Computed values

[DD-RSH-CAM] α-AlF3 (R-3c), interstitial Ni: distance between Ni and its nearest neighbor F in the +2 charge state = 2.03 Å, distance between Ni and its nearest neighbor F in the +1 charge state = 2.11 Å, distance between Ni and its nearest neighbor F in the -1 charge state = 1.82 Å, distance between Ni and its nearest neighbor F in the -2 charge state = 1.95 Å